Computed values

1. Ti2Zn3Al3 [Pmmm]: mBEEF DOS within ~0.2 eV of E_F 0.360 states/eV per atom
2. tetragonal MoCo4Al5 [P4/mmm, no. 123]: HSE06 DOS within ~0.2 eV of E_F 0.195 states/eV per atom